Task: estimate the r2SCAN result for vacancy-mediated migration of rhodium in TaB2 (tantalum diboride) (#191) (on Ta's site, paired with a vacancy of Ta).
Answer: Bader charge of Rh (at the transition state) -0.35 e, magnetic moment of Rh (at the transition state) 0 μB, relaxation volume (at the transition state) 4.4 Å³, shortest Rh-B distance (at the transition state) 2.10 Å and shortest Rh-Ta distance (at the transition state) 2.66 Å

Task: estimate the r2SCAN result for interstitially incorporated Rh in amorphous GeSe (charge -1, mean over cells' lowest sites) (remark: a learned potential made the glass; charge or spin leaves the guest in some cells).
Answer: Bader charge of Rh -0.20 e and net spin moment 1 μB